Computed values

RuO2 [P42/mnm] (+0.5% uniaxial strain along [100]) was studied in DFT-r2SCAN, where its electrons' mean free path at 300 K equals 5.442 nm.
Within DFT-r2SCAN, MgZrRhIn [F-43m] is found to have an electrons' mean free path at 300 K of 2.822 nm.
Within DFT-r2SCAN, SrPtAs [P-6m2] is found to have an electrons' mean free path at 300 K of 4.287 nm.
cubic ZrRu2In [No. 225] was studied in DFT-r2SCAN, where its electrons' mean free path at 300 K equals 4.271 nm.
Within DFT-r2SCAN, ZrNbRu2 [Fm-3m] is found to have an electrons' mean free path at 300 K of 3.703 nm.
NbVRe2 [Fm-3m] was studied in DFT-r2SCAN, where its electrons' mean free path at 300 K equals 18.98 nm.
Within DFT-r2SCAN, orthorhombic CaCuAg [No. 74] is found to have an electrons' mean free path at 300 K of 8.371 nm.
PtGaGe [F-43m] was studied in DFT-r2SCAN, where its electrons' mean free path at 300 K equals 7.900 nm.
cubic HfVW2 [No. 216] was studied in DFT-r2SCAN, where its electrons' mean free path at 300 K equals 3.926 nm.
Within DFT-r2SCAN, cubic Cu2In [No. 227] is found to have an electrons' mean free path at 300 K of 19.25 nm.
Within DFT-r2SCAN, cubic WTa [No. 227] is found to have an electrons' mean free path at 300 K of 10.29 nm.
BaSrMg [F-43m] (on the lattice of BaSrIn) was studied in DFT-PBEsol, where its electrons' mean free path at 300 K equals 2.732 nm.
Heusler MgNi2In [Fm-3m] was studied in DFT-PBEsol, where its electrons' mean free path at 300 K equals 15.46 nm.
hexagonal MgB2 was studied in DFT-PBEsol, where its electrons' mean free path at 300 K equals 19.40 nm.
hexagonal SrPtSb [No. 194] was studied in DFT-PBEsol, where its electrons' mean free path at 300 K equals 2.893 nm.
Within DFT-r2SCAN, Heusler LiRhGa2 is found to have an electrons' mean free path at 300 K of 5.176 nm.
Within DFT-PBEsol, cubic LiPdGa2 [No. 225] is found to have an electrons' mean free path at 300 K of 11.64 nm.
Within DFT-r2SCAN, cubic Li2AgSn [No. 225] (in the unit cell of Rh2AgSn) is found to have an electrons' mean free path at 300 K of 7.581 nm.